When a Si dangling bond (backed by three C) near the interface of nitrided SiO2 on the polar faces of 4H-SiC (0.7 Å into the 4H-SiC from interface 1, the Si face, (0001), of 4H-SiC against nitrided SiO2, total charge -1, reaction: Si-H + H in a bond of the channel → bare Si + H2) is calculated with HISS (remark: one path at one site in one model; the bonds that change differ from those named; only one step of a longer route, starting from an intermediate; the same calculation in HSE06 missed its lab check), the energy of the initial state relative to the neutral dangling bond alone, H2 in the gas and an electron at the conduction edge of 4H-SiC is -0.89 eV, the energy of the transition state relative to the neutral dangling bond alone, H2 in the gas and an electron at the conduction edge of 4H-SiC is 0.77 eV and the energy of the final state relative to the neutral dangling bond alone, H2 in the gas and an electron at the conduction edge of 4H-SiC is -0.09 eV.